Computed values

| compound | space group | theory | result |
|---|---|---|---|
| trigonal AcScNpO6 (actinium scandium neptunium oxide) | P-31c, #163 | DFT-r2SCAN | sizes of spin moments (with spin-orbit coupling, Np) 0.94 μB; net spin moment (with spin-orbit coupling) 0.94 μB per formula unit |
| cubic intermetallic MgMnPdAu | F-43m, #216 | DFT-r2SCAN | sizes of spin moments (with spin-orbit coupling, Mn) 4.22 μB |
| trigonal SrCoOsO6 (strontium cobalt osmium oxide) | P312, #149 | r2SCAN+U | sizes of spin moments (with spin-orbit coupling, Os) 0.38 μB |
| monoclinic In2AlCrTe6 (indium aluminum chromium telluride) | C2/c, #15 | r2SCAN+rVV10 | sizes of spin moments (with spin-orbit coupling, Cr) 3.22 μB |